Computed values

DFT (r2SCAN) predicts that interstitially incorporated Y in amorphous Ru₄₆W₂₈N₂₆ (initially placed in the largest voids and relaxed, averaged over sites) (remark: a learned potential made the glass) has a Bader charge of Y (at the easiest hop's saddle) of 1.82 e, a Bader volume of Y (at the easiest hop's saddle) of 13.0 Å³, a magnetic moment of Y (at the easiest hop's saddle) of 0 μB and a distance from Y to its nearest atom (at the easiest hop's saddle) of 2.27 Å.

DFT (r2SCAN) predicts that an extra Y atom in amorphous Ta4N (relaxed from the largest voids, mean over sites) (remark: a learned potential made the glass) has a Bader charge of Y (at rest) of 1.37 e, a Bader volume of Y (at rest) of 14.5 Å³, a magnetic moment of Y (at rest) of 0 μB and a distance from Y to its nearest atom (at rest) of 2.42 Å.

DFT (r2SCAN) gives Y incorporated on the Mo sublattice in molybdenum mononitride (MoN) (Pnma, #62) a Bader charge of Y of 1.80 e, a magnetic moment of Y of 0 μB, a relaxation volume of 7.0 Å³, a shortest Y-N distance of 2.25 Å and a shortest Y-Mo distance of 2.82 Å.

DFT (r2SCAN) gives Yᵢ diffusion in tungsten mononitride (WN) (Pm3̄m, #221) a Bader charge of Y (in the lowest state) of 1.73 e, a magnetic moment of Y (in the lowest state) of 0 μB, a relaxation volume (in the lowest state) of 13.8 Å³ and a shortest Y-N distance (in the lowest state) of 2.20 Å.

DFT (r2SCAN) gives an extra Y atom in amorphous W4N (relaxed from the largest voids, mean over sites) (remark: a learned potential made the glass) a Bader charge of Y (at rest) of 1.60 e, a Bader volume of Y (at rest) of 13.2 Å³, a magnetic moment of Y (at rest) of 0 μB and a distance from Y to its nearest atom (at rest) of 2.31 Å.

DFT (r2SCAN) gives the complex formed by an Y-site vacancy and an O-site vacancy in bixbyite yttria (charge state -3, at the Y site with 6 O neighbors at 2.28 Å) (remark: the vacancy's electrons may be shared out unevenly) a Bader charge of Y (one atom 3.5 Å from the defect's centre) of 2.19 e, a Bader charge of O (one atom 3.6 Å from the defect's centre) of -1.50 e, a Bader charge of O (one atom 3.7 Å from the defect's centre) of -1.48 e, a Bader charge of Y (one atom 3.7 Å from the defect's centre) of 2.19 e, a Bader charge of O (one atom 3.8 Å from the defect's centre, the lower in value of 2 sorts there) of -1.49 e and a Bader charge of O (one atom 3.8 Å from the defect's centre, the higher in value of 2 sorts there) of -1.42 e.

DFT (r2SCAN) predicts that an isolated Y atom dissolved in a-SiOC (9% C, no H) (in the +1 charge state, mean over the most stable site of each cell) (remark: the glass is a bond-switching model) has a Bader charge of Y of 2.23 e and a net spin moment of 0.0 μB.

DFT (r2SCAN) predicts that interstitially incorporated Y in amorphous Zr₄₁Si₁₁N₄₈ (initially placed in the largest voids and relaxed, averaged over sites) (remark: a learned potential made the glass) has a Bader charge of Y (at the easiest hop's saddle) of 1.81 e, a Bader volume of Y (at the easiest hop's saddle) of 14.7 Å³, a magnetic moment of Y (at the easiest hop's saddle) of 0.1 μB and a distance from Y to its nearest atom (at the easiest hop's saddle) of 2.23 Å.